DFT results

formula, space group, system, theory, electronic DOS in a window of about ±0.4 eV centered on the Fermi energy [states/eV per atom]
C5 Ta4 Zr1, "C2/m, monoclinic", "neutral O interstitial defect (O(i)), 30-atom host supercell", DFT (r2SCAN), 0.256